With r2SCAN on HSE06 geometries, we obtain for a boron-on-magnesium substitution in magnesium monoxide in Fm-3m (charge 0, spin 1/2, about C3v symmetry, nucleus: Mg with 6 O at 2.05 to 2.38 Å, 3.89 Å from the atom with the most spin, mean of 3 alike) (remark: the isotropic part lacks core polarization) an isotropic ²⁵Mg hyperfine coupling a of -3.13 MHz and an axial ²⁵Mg hyperfine coupling b (A∥ = a + 2b) of -0.18 MHz. With r2SCAN on HSE06 geometries, we obtain for an iron-on-silicon substitution in sinoite (disilicon dinitride oxide) (charge +1, spin 3/2, about C1 symmetry, nucleus: N with 2 Si at 1.74 to 1.76 Å and 1 Fe at 1.80 Å, 1.8 Å from the atom with the most spin) (remark: the ground state is unsure; the sign means little, as η is near 1) a quadrupole coupling eQVzz/h of ¹⁴N of 2.63 MHz. Calculations on the reaction Si2H6(g) → SiH3* + SiH3* (dissociative adsorption) at the two atoms of one dimer (bare Si and bare Si) on H-terminated Si$_{0.5}$Ge$_{0.5}$(001)-(2×1) apart from the reaction site, pseudomorphically strained to Si (−2.0%) (2.36 nm² surface cell) with rev-vdW-DF2//r2SCAN+rVV10 (remark: not checked against measurements; one random arrangement of the alloy) yield an adsorption energy before reaction (negative if bound) of -0.40 eV and a reaction energy (from the separated reactants to the product) of -2.40 eV. With ωB97M-V without VV10//ωB97X-D3(BJ), we obtain for gaseous SnH3 (name: tin trihydride) (remark: not checked against measurements) a mean static electronic polarizability of 6.97 Å³.